Simulation summary

1. N₃PSi₄ (C2/m): r2SCAN0 (remark: doubtful: it includes the strain energy of another functional's geometry) mixing enthalpy with respect to Pnnm SiN and Pnnm SiP 297.5 meV atom⁻¹